{"formula": "amorphous HfO2 with 6.7 OH per nm²", "case": "reaction [C5H7O2]* + Hf(MeCp)2Me2 → Me* + [C5H7O2]Hf(MeCp)2Me* (Hf(MeCp)2Me2 = dimethylbis(methylcyclopentadienyl)hafnium) at a full inhibitor layer of acetylacetone (enol) (bound by Hacac + OH* → C5H7O2* + H2O; 3.3 per nm²), 1.19 nm² cell, gas at 10 Pa", "xc": "transition-state theory on optB88-vdW//r²SCAN+rVV10", "remark": "not checked against measurements; from a constrained structure, not a true saddle; one patch of a glass that a learned potential made; the final products' energy is unknown; with estimated vibrations", "base-10 logarithm of the per-site net rate in s⁻¹ at 150 °C, assuming no competing reactions": -27.3, "base-10 logarithm of the per-site net rate in s⁻¹ at 250 °C, assuming no competing reactions": -22.7, "base-10 logarithm of the per-site net rate in s⁻¹ at 350 °C, assuming no competing reactions": -19.5}